DD-PBE0 on HSE06 geometries gives cobalt replacing lanthanum (CoLa) in A-La<sub>2</sub>O<sub>3</sub> (charge 0, spin 2, about Cs symmetry, nucleus: Co with 4 O at 1.83 to 1.95 Å, part of the defect and with the most spin) (remark: not checked against measurements) a ⁵⁹Co nuclear quadrupole coupling constant of 138 MHz.
DD-PBE0 on HSE06 geometries predicts that cobalt replacing aluminum (CoAl) in AlN (charge -1, spin 3/2, about C3v symmetry, nucleus: Co with 4 N at 2.02 to 2.03 Å, part of the defect and with the most spin) (remark: not checked against measurements) has a ⁵⁹Co nuclear quadrupole coupling constant of -6.32 MHz.